Simulation summary

Crystal, Symmetry, Case, Functional, Result
HgGaF5, C2/c, -, r2SCAN, volume 13.9 Å3/atom
Ag2HfTiO2(AsO4)2, "Pna21, no. 33", -, r2SCAN+rVV10, ρ 5.47 g cm⁻³; E_compound − E_competing phases 43 meV atom⁻¹; energy of cohesion 5.26 eV atom⁻¹
Ca3Hf5N8, "R-3m, no. 166", -, r2SCAN, elastic shear modulus 163 GPa; Young's modulus 388 GPa
Cu2HgSiSe4(230) surface, "Pmn21, no. 31", -, r2SCAN, surface energy 0.27 J m⁻²
Ta3WOs(105) surface, "I4mm, no. 107", -, r2SCAN, surface energy 3.01 J m⁻²
LiBeAs, "P4/nmm, no. 129", temperature: 300, r2SCAN, "highest principal lattice thermal conductivity (LTC) at 300 K from an r2SCAN phonon BTE calculation 10.56 W/mK; r2SCAN-BTE orientationally averaged lattice thermal conductivity at 300 K in the isotopically pure limit 8.65 W/mK; four-phonon (4ph) share of scattering among the phonons responsible for heat transport at 300 K from the Peierls–Boltzmann equation in r2SCAN 9.4 %; thermal-conductivity-weighted median phonon mean free path at 300 K from r2SCAN BTE calculations 18.9 nm; lattice thermal conductivity κa at 300 K from r2SCAN BTE calculations 10.56 W/mK; component of the lattice thermal conductivity tensor along b at 300 K (DFT-r2SCAN, BTE) 10.56 W/mK"
BaZn4Sc2O8, P2/m, -, HSE06, calculated direct band gap 3.93 eV
MnCo, "Pm-3m, no. 221", -, "r2SCAN, with independent particles", 193 nm k value of the film 2.06; film refractive index at 193 nm 0.90